First-principles data

Hf2ZrO (Cc), +0.5% biaxial strain in the (001) plane by HSE06 → density of states within about 0.2 eV of the Fermi level 0.221 states/eV per atom, energy relative to the unstrained cell 0.825 meV/atom, mean in-plane stress, positive in tension 1.474 GPa
tetragonal Ga2Ge2NY2 (I4/mmm), at 5 GPa by r2SCAN → density of states within about 0.2 eV of the Fermi level 0.334 states/eV per atom
monoclinic Co2Ni3Pt5 (C2/m), (001) plane strained biaxially by +1.6% by r2SCAN → density of states within about 0.2 eV of the Fermi level 0.868 states/eV per atom, spin polarisation near the Fermi level -61.89 %, largest spin moment on one atom 2.178 μB
Zr5NbC2As2 (Amm2), on the lattice of Ti5NbC2As2 by vdW-DF2 (remark: doubtful) → density of states within about 0.2 eV of the Fermi level 0.332 states/eV per atom
Ti2TaMoNi2 (P4mm) by PBEsol → density of states within about 0.2 eV of the Fermi level 0.959 states/eV per atom, shear modulus (Hill average) 34.73 GPa, Young's modulus (Hill average) 98.01 GPa, elastic constant C11 237.2 GPa, elastic constant C12 163.2 GPa, elastic constant C13 136.1 GPa
orthorhombic Pd3S (Cmcm), ε_[100] = +1.5%, uniaxial by r2SCAN → density of states within about 0.2 eV of the Fermi level 0.352 states/eV per atom, energy relative to the unstrained cell 1.342 meV/atom, uniaxial stress, positive in tension 1.672 GPa
hexagonal Ag3Al2Sr (P6/mmm) by PBEsol → density of states within about 0.2 eV of the Fermi level 0.483 states/eV per atom, shear modulus (Hill average) 30.68 GPa, Young's modulus (Hill average) 81.23 GPa, elastic constant C11 103.2 GPa, elastic constant C12 57.99 GPa, elastic constant C13 59.89 GPa
tetragonal Cu2MoPt3 (P4/mmm) by PBEsol → density of states within about 0.2 eV of the Fermi level 0.592 states/eV per atom
orthorhombic CaIrSn2 (Cmcm), shear strain of +4.5% between the [010] and [001] directions by PBEsol → density of states within about 0.2 eV of the Fermi level 0.373 states/eV per atom, energy relative to the unstrained cell 6.158 meV/atom, shear stress 1.995 GPa
tetragonal AlPt8 (I4/mmm), ε_[001] = -2%, uniaxial by r2SCAN → density of states within about 0.2 eV of the Fermi level 0.865 states/eV per atom, energy relative to the unstrained cell 2.441 meV/atom, uniaxial stress, positive in tension -2.593 GPa
Mg3Pd4Ga2 (P-3m1) by r2SCAN-L → density of states within about 0.2 eV of the Fermi level 0.365 states/eV per atom
CGaNb2 MAX phase, ε_[11-20] = +1.6%, uniaxial by rev-vdW-DF2 → density of states within about 0.2 eV of the Fermi level 0.446 states/eV per atom
cubic CO2 (Fm-3m) by SCAN → density of states within about 0.2 eV of the Fermi level 0.648 states/eV per atom, mean Fermi velocity 4.103 10⁵ m/s
orthorhombic SeSn2Te2 (Cmc21) by SG4 → density of states within about 0.2 eV of the Fermi level 0.478 states/eV per atom
monoclinic NiSi2 (C2/m), fixed PtSi2 cell by MS-B86bl → density of states within about 0.2 eV of the Fermi level 0.315 states/eV per atom
tetragonal AsGa5N2Sb2 (I-4m2) by PBEsol → density of states within about 0.2 eV of the Fermi level 0.159 states/eV per atom